Computed values

The recoil ejection of SiCl from the surface of initially bare Si(100), with buckled dimers (p(2×2)), then modified (added Cl: 5.1 per nm²) (kick along the outward normal to the group SiCl as a whole, which has 3 Si-Si bonds to the surface and whose Si lies 1.94 Å below the highest atom, 1.18 nm² cell at 0 K) was studied in r²SCAN, where its mean length of its Si-Si bonds to the surface (before the kick) equals 2.38 Å, its Si-Cl bond length within the group (before the kick) equals 2.06 Å and its Σq_Bader of the group before the kick equals -0.04 e.

The recoil ejection of SiHF from the surface of Si0.5Ge0.5(100)(2×1) with one H at each end of every dimer, after taking up 0.8 × 10¹⁴ HF/cm² (kick along the outward normal to the group SiHF as a whole, which has 2 Si-Si bonds to the surface and whose Si lies 1.47 Å below the highest atom, 1.22 nm² cell at 0 K) was studied in r²SCAN, where its mean length of its Si-Si bonds to the surface (before the kick) equals 2.34 Å, its Si-H bond length within the group (before the kick) equals 1.48 Å, its Si-F bond length within the group (before the kick) equals 1.63 Å and its Σq_Bader of the group before the kick equals -0.03 e.